Calculated properties

Compound  Space group  Case  Method  Remark  Result
AgInW2O8  P2/c  W on In's site  r²SCAN with HSE06 band edges  -  number of unpaired spins in charge state +3 0.00; number of unpaired spins in charge state +2 1; number of unpaired spins in charge state +1 2; number of unpaired spins in charge state 0 3
B10CaH4Li4O20  Pnc2  Be-for-B substitution (BeB), Wyckoff site 4c, atomic coordinates 0.18, 0.23, 0.75  r²SCAN with HSE06 band edges  -  number of unpaired spins in charge state 0 1; number of unpaired spins in charge state -1 0.00
CdSe2Zn  R3m  Cd vacancy (VCd)  r²SCAN+rVV10 with HSE06 band edges  further charges may be stable  number of unpaired spins in charge state +2 0.00; number of unpaired spins in charge state -1 1; number of unpaired spins in charge state -2 0.00
Al2Ca4O11Si2  C2  Ti-for-Al substitution (TiAl)  r²SCAN with HSE06 band edges  -  number of unpaired spins in charge state +1 0.00; number of unpaired spins in charge state 0 1; number of unpaired spins in charge state -1 2; number of unpaired spins in charge state -2 1; number of unpaired spins in charge state -3 2